r²SCAN+rVV10 gives the (11-20) facet of Ru5Ni3 (P-6m2, No. 187) (4.0 Å film) an electronic density of states near the Fermi level (within about 0.2 eV) of 1.663 states/eV per atom. r2SCAN meta-GGA gives the (001) surface of LaSn (Cmcm) (6.6 Å film) an electronic density of states near the Fermi level (within about 0.2 eV) of 1.169 states/eV per atom. MS-PBEl gives SrAu2Cu (R-3m) an electronic density of states near the Fermi level (within about 0.2 eV) of 0.275 states/eV per atom and a mean Fermi velocity ⟨v_F⟩ of 7.981 10⁵ m/s. HSE06 hybrid DFT predicts that the (110) surface of TiWB2 (Amm2) (4.4 Å film) has an electronic density of states near the Fermi level (within about 0.2 eV) of 0.318 states/eV per atom. r2SCAN meta-GGA predicts that the (10-11) facet of IrPt (R-3m, No. 166) (4.7 Å film) has an electronic density of states near the Fermi level (within about 0.2 eV) of 1.329 states/eV per atom. r2SCAN meta-GGA gives the (110) facet of Ir5Rh (Amm2, No. 38) (4.6 Å film) (remark: doubtful) an electronic density of states near the Fermi level (within about 0.2 eV) of 1.473 states/eV per atom. DFT (PBEsol) gives the (110) facet of Ca5Zn4Ga (P4/mmm, No. 123) (10.2 Å film) an electronic density of states near the Fermi level (within about 0.2 eV) of 0.720 states/eV per atom. DFT (PBEsol) gives the (100) surface of V7Sn (I4/mmm) (6.4 Å film) an electronic density of states near the Fermi level (within about 0.2 eV) of 1.603 states/eV per atom. r2SCAN meta-GGA gives the (100) facet of TaCo2Al5 (I4/mmm, No. 139) (9.7 Å film) an electronic density of states near the Fermi level (within about 0.2 eV) of 0.372 states/eV per atom, a spin polarization ratio near the Fermi energy of -8.93 % and a maximum site-projected spin moment of 1.368 Bohr magnetons. DFT (PBEsol) predicts that the (100) surface of BaRuP (P4/nmm) (8.1 Å film) has an electronic density of states near the Fermi level (within about 0.2 eV) of 0.686 states/eV per atom. DFT-LDA gives Mg3AuAg2 (P4/mmm) an electronic density of states near the Fermi level (within about 0.2 eV) of 0.290 states/eV per atom. DFT (PBEsol) gives the (101) facet of CuAl5 (P4/mmm, No. 123) (13.6 Å film) (remark: doubtful) an electronic density of states near the Fermi level (within about 0.2 eV) of 0.340 states/eV per atom. r2SCAN meta-GGA gives Ta2W (I4/mmm) an electronic density of states near the Fermi level (within about 0.2 eV) of 0.887 states/eV per atom and a mean Fermi velocity ⟨v_F⟩ of 5.476 10⁵ m/s. DFT (PBEsol) gives a thin film exposing the (100) face of Hf2Si (dihafnium silicide) (about 10 Å thick, with Nb for the outermost Hf) an electronic density of states near the Fermi level (within about 0.2 eV) of 0.953 states/eV per atom. HSE06 hybrid DFT predicts that the (11-20) facet of Ag2CuAl2 (R3m, No. 160) (8.6 Å film) has an electronic density of states near the Fermi level (within about 0.2 eV) of 0.278 states/eV per atom. DFT (PBEsol) predicts that the (10-10) facet of Ti2CoGa3 (P6_3/mmc, No. 194) (4.3 Å film) has an electronic density of states near the Fermi level (within about 0.2 eV) of 1.044 states/eV per atom, a spin polarization ratio near the Fermi energy of 2.93 % and a maximum site-projected spin moment of 0.604 Bohr magnetons.